Compound; Space group; System; Method; Result
CrB-type CuZr; -; uniaxially strained by +3% along [001]; vdW-DF-cx; calculated band gap 0.0 eV
CoNi4Si10; R-3m; -; PBE; "lattice constant a 3.832 Å; lattice constant c 46.91 Å; density 4.799 g/cm³; mean distance to the nearest neighbour 2.327 Å; shortest distance from Ni to its first shell of neighbours 2.334 Å; longest distance from Ni to its first shell of neighbours 2.394 Å"
Nb5N6; P63/mcm; -; AM05; density of states within about 0.4 eV of the Fermi level 0.319 states/eV per atom
lithium thiogallate (LiGaS2); Pmmm; -; PBE; formation energy -0.6 eV per atom